* trigonal BiInCsH in P3m1: DFT (PBEsol) elastic modulus C44 12.59 GPa, νH 0.267, polycrystalline longitudinal elastic wave velocity vl 2.455 km s⁻¹, vt (polycrystal) 1.384 km s⁻¹, θD from elastic constants 144.0 K
* rhombohedral Cu4Pt3 in R3m: PET-OMat-S (machine-learned potential) elastic modulus C44 48.99 GPa, νH 0.332, polycrystalline longitudinal elastic wave velocity vl 4.344 km s⁻¹, vt (polycrystal) 2.181 km s⁻¹, θD from elastic constants 304.4 K
* rhombohedral NiPd2Co2 in R3m: EAM (force field) elastic modulus C44 50.12 GPa, νH 0.349, polycrystalline longitudinal elastic wave velocity vl 4.933 km s⁻¹, vt (polycrystal) 2.374 km s⁻¹, θD from elastic constants 339.6 K
* Rb2NaHgF6 in I4/m: PET-MAD-S 1.6 (machine-learned potential) elastic modulus C44 14.96 GPa, νH 0.316, polycrystalline longitudinal elastic wave velocity vl 3.600 km s⁻¹, vt (polycrystal) 1.867 km s⁻¹, θD from elastic constants 242.6 K
* Y2HfN3 in P-3m1: SevenNet-l3i5 (machine-learned potential) elastic modulus C44 109.5 GPa, νH 0.272, polycrystalline longitudinal elastic wave velocity vl 6.433 km s⁻¹, vt (polycrystal) 3.600 km s⁻¹, θD from elastic constants 500.5 K
* tetragonal Zn4S3Te in I-42m: Stillinger-Weber (force field) elastic modulus C44 41.57 GPa, ω_max(Γ) of the simulation cell 446.1 cm-1, νH 0.320, polycrystalline longitudinal elastic wave velocity vl 5.359 km s⁻¹, vt (polycrystal) 2.758 km s⁻¹, θD from elastic constants 327.6 K
* Ba2SH2 in P-3m1: DFT (PBEsol) elastic modulus C44 21.86 GPa, νH 0.271, polycrystalline longitudinal elastic wave velocity vl 3.952 km s⁻¹, vt (polycrystal) 2.215 km s⁻¹, θD from elastic constants 251.2 K
* tetragonal Pd2Ta3 in I4/mmm: PET-MAD-S 1.6 (machine-learned potential) elastic modulus C44 94.19 GPa, νH 0.376
* RhAg8 in I4/mmm: MACE-MPA-0 (machine-learned potential) elastic modulus C44 49.47 GPa, ω_max(Γ) of the simulation cell 140.5 cm-1, νH 0.345, polycrystalline longitudinal elastic wave velocity vl 3.666 km s⁻¹, vt (polycrystal) 1.783 km s⁻¹, θD from elastic constants 229.8 K
* trigonal HgAs2 in P-3m1: PET-OMAD-S+D3(BJ) (machine-learned potential) elastic modulus C44 23.20 GPa, νH 0.342, polycrystalline longitudinal elastic wave velocity vl 2.793 km s⁻¹, vt (polycrystal) 1.368 km s⁻¹, θD from elastic constants 165.6 K
* tetragonal Sn6Ni4Y in I-42m: MACE-MPA-0 (machine-learned potential) elastic modulus C44 28.13 GPa, ω_max(Γ) of the simulation cell 218.6 cm-1, νH 0.334, polycrystalline longitudinal elastic wave velocity vl 3.989 km s⁻¹, vt (polycrystal) 1.994 km s⁻¹, θD from elastic constants 245.9 K
* trigonal PbZr2Ba3O9 in P-3m1: MACE-MPA-0 (machine-learned potential) elastic modulus C44 76.04 GPa, νH 0.270, polycrystalline longitudinal elastic wave velocity vl 5.859 km s⁻¹, vt (polycrystal) 3.287 km s⁻¹, θD from elastic constants 434.6 K